First-principles data

RuRh4In5 in P4/mmm by DFT (r2SCAN) -> interband contribution to ε2 at 3 eV 11, interband contribution to ε2 at 5 eV 8.5
HoRu2P2 in I4/mmm, No. 139 by DFT (r2SCAN) -> interband contribution to ε2 at 3 eV 13, interband contribution to ε2 at 5 eV 11
ScZrTi2N4 in P2/m, No. 10 by DFT (r2SCAN) -> interband contribution to ε2 at 3 eV 2.5, interband contribution to ε2 at 5 eV 6.8
Cu5AuGa2 in I4/mmm by DFT (r2SCAN) -> interband contribution to ε2 at 0.5 eV 51, interband contribution to ε2 at 0.75 eV 23, interband contribution to ε2 at 1 eV 8.8, interband contribution to ε2 at 1.25 eV 6.1, interband contribution to ε2 at 1.5 eV 7.5, interband contribution to ε2 at 2 eV 13
ScMgGe in P-62m, No. 189 by DFT (r2SCAN) -> interband contribution to ε2 at 3 eV 19, interband contribution to ε2 at 5 eV 9.8
CaYCo4P4 in P4/mmm by DFT (r2SCAN) -> interband contribution to ε2 at 0.5 eV 32, interband contribution to ε2 at 0.75 eV 25, interband contribution to ε2 at 1 eV 22, interband contribution to ε2 at 1.25 eV 17, interband contribution to ε2 at 1.5 eV 15, interband contribution to ε2 at 2 eV 15
TaRuAu in I4mm, No. 107 by DFT (r2SCAN) -> interband contribution to ε2 at 3 eV 28, interband contribution to ε2 at 5 eV 11
CrFe2GaC in P4/mmm, No. 123 by DFT (r2SCAN) -> interband contribution to ε2 at 0.5 eV 39, interband contribution to ε2 at 0.75 eV 33, interband contribution to ε2 at 1 eV 27, interband contribution to ε2 at 1.25 eV 25, interband contribution to ε2 at 1.5 eV 22, interband contribution to ε2 at 2 eV 18
LaRuIn5 in P4/mmm, No. 123 by DFT (r2SCAN) -> interband contribution to ε2 at 0.5 eV 45, interband contribution to ε2 at 0.75 eV 34, interband contribution to ε2 at 1 eV 31, interband contribution to ε2 at 1.25 eV 23, interband contribution to ε2 at 1.5 eV 21, interband contribution to ε2 at 2 eV 24
Rh3GeBi2 in Cmc2_1, No. 36 by DFT (r2SCAN) -> interband contribution to ε2 at 0.5 eV 81, interband contribution to ε2 at 0.75 eV 51, interband contribution to ε2 at 1 eV 34, interband contribution to ε2 at 1.25 eV 31, interband contribution to ε2 at 1.5 eV 27, interband contribution to ε2 at 2 eV 19
MgHf5Zn6 in Immm by DFT (r2SCAN) -> interband contribution to ε2 at 3 eV 15, interband contribution to ε2 at 5 eV 6.3
Ni2PtAu in P4/mmm by DFT (r2SCAN) -> interband contribution to ε2 at 0.5 eV 126, interband contribution to ε2 at 0.75 eV 65, interband contribution to ε2 at 1 eV 42, interband contribution to ε2 at 1.25 eV 34, interband contribution to ε2 at 1.5 eV 28, interband contribution to ε2 at 2 eV 16
RhPt6Ag in P4/mmm, No. 123 by DFT (r2SCAN) -> interband contribution to ε2 at 0.5 eV 106, interband contribution to ε2 at 0.75 eV 94, interband contribution to ε2 at 1 eV 88, interband contribution to ε2 at 1.25 eV 57, interband contribution to ε2 at 1.5 eV 37, interband contribution to ε2 at 2 eV 24
La4GeAs2S in P2/m, No. 10 by r2SCAN+rVV10 -> interband contribution to ε2 at 3 eV 7.2, interband contribution to ε2 at 5 eV 7.5
TlV2O6 in C2/m by DFT (r2SCAN) -> interband contribution to ε2 at 0.5 eV 0.00, interband contribution to ε2 at 0.75 eV 0.00, interband contribution to ε2 at 1 eV 0.21, interband contribution to ε2 at 1.25 eV 5.6, interband contribution to ε2 at 1.5 eV 8.3, interband contribution to ε2 at 2 eV 0.70
Sc5CoAl4 in P4/mmm, No. 123 by DFT (r2SCAN) -> interband contribution to ε2 at 3 eV 16, interband contribution to ε2 at 5 eV 6.1
Ag3SnSe2S2 in C2, No. 5 by r2SCAN+rVV10 -> interband contribution to ε2 at 0.5 eV 16, interband contribution to ε2 at 0.75 eV 9.0, interband contribution to ε2 at 1 eV 4.2, interband contribution to ε2 at 1.25 eV 2.1, interband contribution to ε2 at 1.5 eV 1.1, interband contribution to ε2 at 2 eV 2.4
HoCoC2 in Amm2, No. 38 by DFT (r2SCAN) -> interband contribution to ε2 at 0.5 eV 10, interband contribution to ε2 at 0.75 eV 23, interband contribution to ε2 at 1 eV 15, interband contribution to ε2 at 1.25 eV 15, interband contribution to ε2 at 1.5 eV 12, interband contribution to ε2 at 2 eV 12
La2Rh4SnAs3 in P-4m2 by DFT (r2SCAN) -> interband contribution to ε2 at 3 eV 12, interband contribution to ε2 at 5 eV 9.4
Y3MgSc3S8 in R-3m by DFT (r2SCAN) -> interband contribution to ε2 at 3 eV 0.40, interband contribution to ε2 at 5 eV 6.4
Pt12AuSb3 in P4/mmm by DFT (r2SCAN) -> interband contribution to ε2 at 0.5 eV 34, interband contribution to ε2 at 0.75 eV 40, interband contribution to ε2 at 1 eV 42, interband contribution to ε2 at 1.25 eV 32, interband contribution to ε2 at 1.5 eV 36, interband contribution to ε2 at 2 eV 31
Cu2PdSiTe4 in I-42m, No. 121 by r2SCAN+rVV10 -> interband contribution to ε2 at 3 eV 7.2, interband contribution to ε2 at 5 eV 8.0
La2Pt3InGa4 in P-4m2, No. 115 by DFT (r2SCAN) -> interband contribution to ε2 at 0.5 eV 63, interband contribution to ε2 at 0.75 eV 38, interband contribution to ε2 at 1 eV 27, interband contribution to ε2 at 1.25 eV 23, interband contribution to ε2 at 1.5 eV 23, interband contribution to ε2 at 2 eV 15
CaSc2S3 in P-3m1, No. 164 by DFT (r2SCAN) -> interband contribution to ε2 at 0.5 eV 11, interband contribution to ε2 at 0.75 eV 2.6, interband contribution to ε2 at 1 eV 6.0, interband contribution to ε2 at 1.25 eV 38, interband contribution to ε2 at 1.5 eV 12, interband contribution to ε2 at 2 eV 2.8